Calculated properties

[PBEsol with a finer k-mesh on r²SCAN+rVV10 geometries] metal-ferroelectric-metal stack of (001)-oriented P4mm BaTiO3 and Al(001) electrodes at zero bias, 16 cation planes thick, ending in TiO2 below and BaO above, fcc Al strained to fit the film, started as one domain, polarized away from the top interface (remark: the same calculation in HSE06 missed its lab check; an electrode reconstructed; carriers spilled into the film in r2SCAN+rVV10, so barriers and fields reflect a pinned band edge, not the interface): electron barrier height for polarization directed away from the interface = -0.39 eV, electron Schottky barrier height with polarization pointing toward the interface = -0.13 eV, hole Schottky barrier height with polarization pointing away from the interface = 2.20 eV, hole SBH at the interface on the head side of the polarization vector = 1.94 eV